{"formula": "Na2Mg2Br3Cl3", "sg": "R3", "case": "compare: mixture", "xc": "PBEsol", "volume calculated with the PBEsol functional [Å^3/atom]": 24.29, "PBEsol formation energy [eV per atom]": -1.671}
{"formula": "LaHfNS₂", "sg": "Pnma", "xc": "r2SCAN", "calculated bandgap [eV]": 1.01}
{"formula": "TlCuZrSe₃", "sg": "Cmcm", "xc": "HSE06", "net spin moment [Bohr magnetons per atom]": 0.00}
{"formula": "BaSrNCl", "sg": "R3m", "xc": "r2SCAN, of the electrons alone", "optical anisotropy Δn": 0.162, "optical refractive index": 2.152}
{"formula": "Zr₂BTe", "sg": "P6₃/mmc", "xc": "r2SCAN+rVV10", "formation energy [eV per atom]": -0.96}
{"formula": "In₂SiF₆", "sg": "Fm-3m", "xc": "HSE06", "formation energy [eV per atom]": -2.65}
{"formula": "BaGe₄", "sg": "I4/mmm", "xc": "r2SCAN", "mass per unit volume [g/cm3]": 5.76, "signed distance to the hull of all other phases (positive above) [meV per atom]": 146, "E_coh [eV per atom]": 3.74, "DOS at the Fermi level [per eV per atom]": 0.39}
{"formula": "As₂Te₂S", "sg": "R-3m", "case": "temperature: 600", "xc": "a constant relaxation time in r2SCAN with spin-orbit coupling", "undoped Seebeck coefficient at 600 K [μV/K]": -60}
{"formula": "DySbOS2", "sg": "Pmn21", "xc": "r2SCAN", "mass per unit volume [g/cm3]": 5.78, "signed distance to the hull of all other phases (positive above) [meV per atom]": 27}
{"formula": "trisodium orthovanadate (Na₃VO₄)", "sg": "Pmn2₁", "xc": "r2SCAN+rVV10", "calculated lowest direct bandgap [eV]": 4.54}
{"formula": "plumbous oxide (PbO)", "sg": "P2₁3", "xc": "r2SCAN+rVV10", "mass per unit volume [g/cm3]": 9.76, "signed distance to the hull of all other phases (positive above) [meV per atom]": 52, "E_coh [eV per atom]": 4.19, "lab value": "PbO (phase not stated): density = 9.5 g/cm³ (293 K), cohesive energy = 662 kJ/mol (heats of formation)"}
{"formula": "AlGeTe₃", "sg": "P-31m", "xc": "Boltzmann equation in r2SCAN+D4", "r2SCAN BTE lattice thermal conductivity at 300 K, averaged over x, y and z [W/m·K]": 3.75, "smallest principal value of the lattice thermal conductivity tensor at 300 K from the Boltzmann transport equation with r²SCAN [W/m·K]": 0.94, "coherence fraction κC/(κP + κC) at 300 K from r2SCAN BTE calculations [%]": 4}